Calculated properties

Task: estimate the r2SCAN+rVV10 result for a free-standing (101) film of 8 cation layers cut from polar orthorhombic (Pca21) Hf0.5Zr0.5O2 (polar axis c, Hf and Zr in alternate planes, with 4 H2O taken up on each face and 1 × (H⁺ taken off on the positive face and H⁺ added on the negative face) per 37 Å² cell) (remark: not checked against measurements).
Answer: cation-plane spacing d(7–8), numbered inwards from the face at the positive end of the polarisation 1.797 Å

Task: estimate the r2SCAN+rVV10 result for an unsupported 8-cation-layer (011) slab cleaved from ferroelectric o-HfO2 (Pca21) (polar axis c, with 1 H2O taken up on each face and 1 × (H⁺ taken off on the positive face and H⁺ added on the negative face) per 37 Å² cell) (remark: not checked against measurements).
Answer: cation-plane spacing d(7–8), numbered inwards from the face at the positive end of the polarisation 1.639 Å